| crystal | space group | theory | result | lab value |
|---|---|---|---|---|
| Al3Nb2Ru | P6_3/mmc | r2SCAN meta-GGA | D_calc 6.59 g/cm3; energy relative to competing phases 23 meV/atom; cohesive energy E_c 5.53 eV atom⁻¹; electronic density of states at the Fermi level N(E_F) 0.64 per eV per atom | - |
| Mn3Co4Ge | I4/mmm | r2SCAN meta-GGA | D_calc 8.56 g/cm3; energy relative to competing phases 36 meV/atom; cohesive energy E_c 4.24 eV atom⁻¹; electronic density of states at the Fermi level N(E_F) 0.62 per eV per atom | - |
| Cl6H6S2Sn | P2_13 | r²SCAN+rVV10 | D_calc 2.50 g/cm3; energy relative to competing phases -37 meV/atom; cohesive energy E_c 2.76 eV atom⁻¹ | - |
| Nb3S4 | P6_3/m | r2SCAN meta-GGA | D_calc 4.95 g/cm3; energy relative to competing phases -21 meV/atom; cohesive energy E_c 5.75 eV atom⁻¹; electronic density of states at the Fermi level N(E_F) 0.48 per eV per atom | - |
| NdOCl | P4/nmm | r2SCAN meta-GGA | D_calc 5.82 g/cm3; energy relative to competing phases -190 meV/atom | - |
| LaIr3 | R-3m | r²SCAN+rVV10 | D_calc 16.20 g/cm3; energy relative to competing phases 19 meV/atom; cohesive energy E_c 7.31 eV atom⁻¹; electronic density of states at the Fermi level N(E_F) 0.81 per eV per atom | - |
| copper magnesium tin sulfide | I-42m | r²SCAN+rVV10 | D_calc 4.06 g/cm3; energy relative to competing phases 29 meV/atom; cohesive energy E_c 3.96 eV atom⁻¹ | - |
| CdN2Zr | P3m1 | r2SCAN meta-GGA | D_calc 6.92 g/cm3; energy relative to competing phases 133 meV/atom; cohesive energy E_c 5.01 eV atom⁻¹ | - |
| AsN9 | P2_1/c | r2SCAN meta-GGA | D_calc 2.26 g/cm3; energy relative to competing phases 698 meV/atom; cohesive energy E_c 3.91 eV atom⁻¹ | - |
| AsCaRh6Si3 | P-6m2 | r2SCAN meta-GGA | D_calc 8.39 g/cm3; energy relative to competing phases 56 meV/atom; cohesive energy E_c 5.54 eV atom⁻¹; electronic density of states at the Fermi level N(E_F) 0.33 per eV per atom | - |
| Ni6Rh7 | R-3m | r2SCAN meta-GGA | D_calc 9.93 g/cm3; energy relative to competing phases 395 meV/atom; cohesive energy E_c 4.68 eV atom⁻¹; electronic density of states at the Fermi level N(E_F) 1.18 per eV per atom | - |
| Ge6Ho4Rh7 | Im-3m | r2SCAN meta-GGA | D_calc 10.48 g/cm3; energy relative to competing phases -51 meV/atom; electronic density of states at the Fermi level N(E_F) 0.50 per eV per atom | - |
| Ca3Co4Ge4 | I-43m | r2SCAN meta-GGA | D_calc 5.58 g/cm3; energy relative to competing phases 19 meV/atom; cohesive energy E_c 4.13 eV atom⁻¹; electronic density of states at the Fermi level N(E_F) 0.52 per eV per atom | - |
| CLa3Sb | Cmcm | r2SCAN meta-GGA | D_calc 6.45 g/cm3; energy relative to competing phases 45 meV/atom; cohesive energy E_c 5.11 eV atom⁻¹; electronic density of states at the Fermi level N(E_F) 0.59 per eV per atom | - |
| CrB-type LaGa | Cmcm | r2SCAN meta-GGA | D_calc 6.18 g/cm3; energy relative to competing phases -14 meV/atom; cohesive energy E_c 4.08 eV atom⁻¹; electronic density of states at the Fermi level N(E_F) 0.65 per eV per atom | - |
| CsInS2 | C2/c | r2SCAN meta-GGA | D_calc 4.00 g/cm3; energy relative to competing phases -70 meV/atom; cohesive energy E_c 3.45 eV atom⁻¹ | - |
| Sb4Sc5Se | R-3m | r²SCAN+rVV10 | D_calc 5.44 g/cm3; energy relative to competing phases 14 meV/atom; cohesive energy E_c 4.76 eV atom⁻¹; electronic density of states at the Fermi level N(E_F) 0.25 per eV per atom | - |
| LaAuSn | P63mc | r²SCAN+rVV10 | D_calc 9.71 g/cm3; energy relative to competing phases -78 meV/atom; cohesive energy E_c 4.80 eV atom⁻¹; electronic density of states at the Fermi level N(E_F) 0.09 per eV per atom | - |
| AlCuHg2S4 | I-42m | r²SCAN+rVV10 | D_calc 5.96 g/cm3; energy relative to competing phases 35 meV/atom; cohesive energy E_c 3.28 eV atom⁻¹ | - |
| O12RuY6 | R-3 | r2SCAN meta-GGA | D_calc 5.37 g/cm3; energy relative to competing phases 14 meV/atom; cohesive energy E_c 6.69 eV atom⁻¹ | - |
| NbS3-HP | P21/m | r²SCAN+rVV10 | D_calc 4.16 g/cm3; energy relative to competing phases -37 meV/atom; cohesive energy E_c 4.97 eV atom⁻¹; electronic density of states at the Fermi level N(E_F) 0.11 per eV per atom | NbS3 (distorted ZrSe3 type, P-1): density = 4.143 g/cm³ |
| Ru2Ge | Pnma | r2SCAN meta-GGA | D_calc 11.06 g/cm3; energy relative to competing phases 98 meV/atom; cohesive energy E_c 5.57 eV atom⁻¹; electronic density of states at the Fermi level N(E_F) 0.79 per eV per atom | - |
| AlGeV6 | P4/mmm | r2SCAN meta-GGA | D_calc 6.05 g/cm3; energy relative to competing phases 59 meV/atom; cohesive energy E_c 4.71 eV atom⁻¹; electronic density of states at the Fermi level N(E_F) 0.70 per eV per atom | - |
| Hg2ZnS3 | Imm2 | r2SCAN meta-GGA | D_calc 6.60 g/cm3; energy relative to competing phases 33 meV/atom; cohesive energy E_c 2.32 eV atom⁻¹ | - |